Calculated properties

With HSE06 hybrid DFT, we obtain for Mg-Si co-doped wurtzite GaN with 12.5% Mg and 12.5% Si on the cation sites (stress-free, one quasi-random Ga36Mg6Si6N48 cell) (remark: not checked against measurements) an electromechanical coupling kt² of 2.1 %. With DFT (PBEsol), we obtain for wurtzite AlN with Sr on 8.33% of the cation sites and Hf on 8.33% of the cation sites (stress-free, one quasi-random Al40Sr4Hf4N48 cell) (remark: the same calculation in r2SCAN+rVV10 missed its lab check) an electromechanical coupling kt² of 7.9 %.